DFT results

1. bare Ta(110), ordered monolayer of the thiol C11H25NS (R-SH → RS* + ½ H2, R = 11-aminoundecyl), 4.35 molecules per nm², 1 per cell: rev-vdW-DF2 (remark: this kind of calculation missed its lab check; such tilts were far too large) tail-group tilt (from surface normal) 37 °
2. GaSb in F-43m, in tension along [210], other stresses relaxed: DFT-r2SCAN strain energy at 1% tensile strain 0.7 meV atom⁻¹, strain energy at 2.5% tensile strain 4.3 meV atom⁻¹, strain energy at 5% tensile strain 16.7 meV atom⁻¹, strain energy at 7.5% tensile strain 36.4 meV atom⁻¹, strain energy at 10% tensile strain 62.4 meV atom⁻¹, strain energy at 12.5% tensile strain 93.5 meV atom⁻¹
3. H atom transfer from adsorbed CH₃CC to the Al-terminated Ni₂Al₃(10-11) surface, leaving CH₂CC*: RPBE//rev-vdW-DF2 (remark: not checked against measurements) surface reaction energy ΔE, each adsorbate in its own cell 0.10 eV
4. InSb:Sn (F-43m, N_Sn = 9.0×10²⁰ cm⁻³, 6.25% of In sites), periodic array of neutral dopants, at the undoped r2SCAN+rVV10 lattice, no spin-orbit coupling: HSE06 on r2SCAN geometries (remark: not checked against measurements) E_F − E_C (rigid-band approximation, undoped host at the same electron concentration) 1.124 eV, Fermi-level DOS of the undoped crystal in the rigid-band approximation (RBA) at the same electron density n 3.9e+21 per eV per cm³
5. the reaction Si2H6* → SiH3SiH2* + H* on Si-terminated NbSi2(10-12) precovered with 16.3 F per nm², 1.53 nm² cell: harmonic transition-state theory on optB88-vdW//rev-vdW-DF2 (remark: the same calculation in rev-vdW-DF2 missed its lab check on clean surfaces' barriers; the surface itself rearranges; it may split as it lands; the layer has a lower arrangement that the search missed; the layer rearranges into a higher form than its reference, and a lower one may exist; may include a further rebuilding of the surface) lg(k_fwd/s⁻¹) at 200 °C -6.1, lg(k_fwd/s⁻¹) at 300 °C -3.0, lg(k_fwd/s⁻¹) at 400 °C -0.8
6. In-Ga-Zn oxide (amorphous, 2:3:1 metal atomic ratio), O atom (bonded to 2 In and 2 Ga; to 1 In and 2 Ga without the defect; 3.99 Å from the defect) at an O vacancy (charge +2; the missing O was bonded to 2 In, 1 Ga and 1 Zn; nearest metals In at 2.0 Å, Zn at 2.0 Å, In at 2.4 Å, Ga at 2.6 Å and Ga at 3.6 Å): DFT-r2SCAN (remark: not checked against measurements; a learned potential made the glass; without the cell's charged background, about 0.2 eV higher per unit of positive charge; with the core hole its sign may differ) O 1s binding energy shift in the initial-state approximation, relative to the O mean in the pristine film 0.04 eV, O 1s BE shift (initial state only, same atom, defective minus pristine) 0.26 eV
7. hydroxylated SnO₂(110) surface of rutile carrying 4.7 terminal plus 4.7 bridging OH per nm², surface O atom (bonded to Sn, and to Sn of the adsorbate; 0.1 Å above the adsorbate-free surface's top heavy atom) beside the adsorbed product of the step O-H* + O-Sn(NMe2)3* → (O)2Sn(NMe2)2* + HNMe2 (earlier: Sn(NMe2)4 binds at O-H and loses NMe2 as HNMe2), coverage 0.78 per nm²: r2SCAN ΔSCF on r2SCAN+rVV10 geometries (remark: its lab check passed, but had no case like this; the product may have lower forms) E_B(O 1s) (adsorbate-free surface E_vac = 0, calibrated to one experimental line) 535.55 eV, ΔE_B(O 1s) relative to the substrate line -0.46 eV, initial-state contribution to the O 1s core-level shift relative to the substrate peak -0.55 eV, final-state (screening) contribution to the O 1s binding energy shift from the substrate line 0.09 eV
8. HCHO/Ru(0001) precovered with dmbd at a density of 1.3 nm⁻², 1.59 nm² cell, dmbd: 2,3-dimethylbutadiene: RPBE//rev-vdW-DF2 (remark: the same calculation in rev-vdW-DF2 missed its lab check on clean surfaces; the clean surface's cell may differ in width) change in adsorption energy relative to the clean surface (positive = weaker binding) 0.03 eV
9. tetragonal OSn, complex formed by a H interstitial and a H interstitial, charge 0, C4v symmetry, local vibrational mode: the 2nd highest of 3, mainly a rattling of the whole H2 molecule: PBEsol at r2SCAN's lattice (remark: rough, as the stretch pulls hard on its neighbours) vibrational frequency in the harmonic approximation 828 cm-1
10. zincite (OZn), Rh substituting for Zn, charge 0, spin 3/2, about C3v symmetry, nucleus: Zn with 4 O at 1.96 to 1.98 Å, 3.27 Å from the atom with the most spin, mean of 6 alike: DD-PBE0 on HSE06 geometries quadrupole coupling constant of ⁶⁷Zn -2.84 MHz, Voronoi spin population of the atom 0.005 electrons
11. In-Ga-Zn oxide (amorphous, 3:1:1 metal atomic ratio), O atom (bonded to 1 In and 2 Ga; 2.98 Å from the defect) at an O vacancy (charge 0; the missing O was bonded to 4 In; nearest metals In at 1.8 Å, In at 1.9 Å, In at 2.3 Å, In at 2.8 Å and Zn at 3.8 Å): LAK on r2SCAN geometries (remark: such values missed their lab check; a learned potential made the glass; the structure isn't a minimum in HSE06; includes a lasting rearrangement of the glass) NQCC C_Q for ¹⁷O 5.14 MHz
12. NH2 adsorbed on Ir(211) precovered with 1.8 CH2CHCH2 per nm², 1.09 nm² cell: optB88-vdW//rev-vdW-DF2 (remark: the same calculation in rev-vdW-DF2 missed its lab check on clean surfaces) formation energy ΔE_f with respect to gaseous NH₃ and H₂ -1.10 eV, change in adsorption energy relative to the clean surface (positive = weaker binding) 0.19 eV
13. wurtzite AlN, Sr substituting for Al, net spin 3 μB at charge +2 and 2 μB at charge +1, in a metastable form at charge +1: DFT-HSE06 (remark: the spin is unsure) ε(+2/+1) − E_v 0.24 eV, E_c − ε(+2/+1) 5.35 eV
14. hexagonal La₂O₃, Fe substituting for La, net spin 6 μB at charge +3 and 7 μB at charge +2, in a metastable form at charge +3: DFT-r2SCAN (remark: the same atoms are lower as another defect; may be a broken-symmetry spin state; the spin is unsure) mass-weighted atomic displacement between the relaxed +3 and +2 charge states 2.50 amu^½ Å, maximum atomic displacement between charge states +3 and +2 0.18 Å
15. C in Fd-3m, complex formed by a C vacancy and a H interstitial, net spin 2 μB at charge -1 and 1 μB at charge -2: DD-r2SCAN (remark: such values missed their lab check) classical (Franck-Condon) emission energy for radiative electron capture at charge -1 0.84 eV, vertical electron photoionization energy of the defect in charge state -2 1.11 eV, vertical PL energy, valence band hole captured by the defect at q = -2 4.48 eV, Franck-Condon photoionization energy for hole release from charge -1 4.75 eV
16. Mo in Im-3m, foreign Mg atom on the (110) crystal face, unreconstructed, with the step along [1-11], on the vicinal (5 4 -1) surface with terraces 11.5 Å wide, one Mg per 8.1 Å of step, with Mg in place of a top-layer Mo atom in the terrace's middle: DFT-PBEsol (remark: converged only to about 0.04 eV) work-function shift Δφ with respect to the clean surface -0.04 eV